r²SCAN gives an O atom (bonded to 2 In, 1 Ga and 1 Zn; 3.26 Å from the defect) at an O vacancy (charge +2; the missing O was bonded to 2 In and 1 Zn; nearest metals In at 1.9 Å, In at 2.3 Å, Zn at 2.4 Å, Ga at 3.4 Å and Ga at 3.5 Å) in glassy InGaZnO4 (remark: not checked against measurements; a learned potential made the glass; includes a lasting rearrangement of the glass; without the cell's charged background, about 0.2 eV higher per unit of positive charge; with the core hole its sign may differ) an initial-state O 1s core-level binding energy shift relative to the O average in the defect-free film of -0.25 eV and an O 1s binding energy shift without final-state effects, relative to the same atom in the absence of the defect of -0.19 eV. r²SCAN+rVV10 predicts that monoclinic P21/c ZrO2 with 6.25% cation-site Li doping and 4.69% of O sites vacant for charge compensation (relaxed lattice parameters and positions (zero stress), one Zr30Li2O61 SQS, no configurational averaging) has a mean Born effective charge on Li atoms of 1.16 e, a mean Born effective charge on Zr atoms of 5.20 e and a mean Born effective charge on O atoms of -2.60 e. ωB97M(2)//PBE0-D3(BJ) gives the gas-phase reaction ScCl3 → ScCl2 + Cl (remark: not checked against measurements) a reaction enthalpy for bond cleavage at 298 K of 494.6 kJ mol⁻¹. r²SCAN+rVV10 predicts that N2 on hydroxylated m-HfO2 (-111) with 2.3 on-top OH, 2.3 bridging OH and 2.3 co-adsorbed H2O molecules per nm² (coverage 0.76 × 10¹⁴ cm⁻², molecular state) has a net atoms-in-molecules (Bader) charge on the adsorbate of -0.01 e and a ΔE_vac on adsorption of -0.11 eV. LC-ωPBE-D3(BJ)/SMD//B3LYP-D4 predicts that hydrolytic cleavage of the Ge–O bond in a Ge(OH)3-OSiH3 cluster representing the oxide of SiGe in water (extra explicit H2O: 3, medium: pure water, path: associative, not the lowest found) (remark: this method missed its lab check) has a Gibbs free energy barrier at 25 °C (largest rise from the reactants or any preceding minimum) of 54.7 kJ mol⁻¹. ωB97X-D3(BJ) predicts that gaseous GeHBr3⁺ (doublet, cation of: tribromogermane) has a minimum Br atomic spin population (Hirshfeld) of -0.01 and a maximum Hirshfeld spin population on a single Br atom of 0.50. rev-vdW-DF2//r²SCAN+rVV10 gives the reaction [C6H4N3]* + Hf(NMe2)4 → NMe2* + [C6H4N3]Hf(NMe2)3 (Hf(NMe2)4 = tetrakis(dimethylamido)hafnium) at a full inhibitor layer of benzotriazole (bound by benzotriazole + OH* → C6H4N3* + H2O; 2.1 per nm²) on amorphous SiO2 with 4.1 OH per nm² (1.45 nm² cell) (remark: not checked against measurements; one patch of a glass that a learned potential made; the slab has a lower form) a ΔE, separated reactants → adsorbed products of -1.50 eV and a reaction energy to the fully separated products, referenced to the separated reactants of -0.44 eV. r²SCAN+rVV10 gives a free-standing (001) film of 6 cation layers cut from polar orthorhombic (Pca21) Hf0.5Zr0.5O2 (polar axis c, Hf and Zr in alternate planes, with 1 HCl taken up on each face per 26 Å² cell, faces named by its polarization as cut) (remark: not checked against measurements; the film left that phase as it relaxed, and what it became depends on the search; sensitive to the arrangement of H) a vacuum level of the positively polarized surface relative to the negatively polarized surface of 0.00 eV. r²SCAN+rVV10 gives the reaction OH* + EtSH → SEt* + H2O (surface group's replacement) on hydroxylated (0001) surface of α-Al2O3 with a bridging OH density of 15.3 nm⁻² (1.37 nm² simulation cell) a d(H–O) at the TS (bond formed) of 1.02 Å, a d(Al–S) at the TS (bond formed) of 2.70 Å, a transition-state interatomic distance of the S–H bond broken in the reaction of 2.06 Å, a TS bond length of the shorter of the two Al–O bonds that are cleaved of 1.97 Å, a transition-state interatomic distance of the Al–O bond broken in the reaction, larger of two values of 2.93 Å and a lower limit of the transition-state imaginary frequency of 134 cm⁻¹. RPBE gives Ti on Cu's site in Cu in Fm-3m (remark: the same calculation in PBEsol missed its lab check) an Ω_rel of 5.0 Å³, a formation energy sensitivity to equibiaxial tensile strain in the (111) plane, ∂E_form/∂ε of -51 meV/% and a strain derivative of the defect formation energy under uniaxial tension along [100] of -7 meV/%. CCSD(T) with measured sublimation enthalpies predicts that the reaction Rh(cod)Cp(g) + 29 N2O(g) → Rh(s) + 13 CO2(g) + 11/2 H2(g) + 29 N2(g) + 3 H2O(g) (cod: 1,5-cyclooctadiene) has a change in enthalpy on reaction, ΔH, at 298 K of -88.34 eV. PBEsol predicts that the band of the C-H stretch of CH2 bonded to C and N (the higher in wavenumber of 2 such; one mode per cell) at the reacting site after the step Si-H* + Hf(NEtMe)4 → Si-NEtMe* + HfH(NEtMe)3 on H-passivated Si(100)-2×1 surface made up of H–Si–Si–H dimers (slab model with a cell area of 1.2 nm²) (remark: not checked against measurements; the product may have lower forms; rough, from few k-points) has a per-cell infrared absorption intensity summed over x and y in the surface plane of 9.8 km/mol. PBE0-D3(BJ) gives the gas-phase reaction TeH → Te + H (remark: spin-orbit coupling is treated only roughly) a Te-H internuclear distance to the outgoing ligand in the undissociated reactant of 1.659 Å, a Wiberg-Mayer bond order to the leaving group (total) of 1.00, a reciprocal of the compliance constant of the bond that breaks of 273 N/m, a QTAIM charge of the leaving ligand in the reactant of -0.21 e and a non-ZPE-corrected dissociation energy to fragments in their unrelaxed geometries of 284 kJ mol⁻¹. ωB97M-V//ωB97X-D3(BJ) gives the gas-phase dissociation CoHF⁻ → CoH + F⁻ (remark: not checked against measurements) a dissociation energy at 0 K of 3.23 eV. PBEsol gives polar orthorhombic ZrO2 (space group Pca2_1) with 3.12% of the cations replaced by Y and 1.56% of the anions replaced by F (no applied stress, one quasirandom Zr31YO63F supercell, single-domain homogeneous reversal, Pbcm-mediated, O crossing from one side of the cation planes to the other) (remark: the same calculation in r2SCAN+rVV10 missed its lab check; real films switch at far lower fields) a forward intrinsic coercive field (maximum-slope estimate from the switching path) of 14.3 MV/cm and an intrinsic Ec from the steepest slope of the path (backward) of 14.3 MV/cm. LAK gives PdPb2 in I4/mcm (r2SCAN-optimized geometry) a ballistic-limit conductance per cross-sectional area, current crossing the (001) plane of 0.576 ×10¹⁵ S/m², a ballistic-limit conductance per cross-sectional area, current crossing the (100) plane of 0.619 ×10¹⁵ S/m², a ballistic-limit conductance per cross-sectional area, current crossing the (110) plane of 0.611 ×10¹⁵ S/m², a ballistic-limit conductance per cross-sectional area, current crossing the (101) plane of 0.606 ×10¹⁵ S/m² and a ballistic-limit conductance per cross-sectional area, current crossing the (111) plane of 0.603 ×10¹⁵ S/m².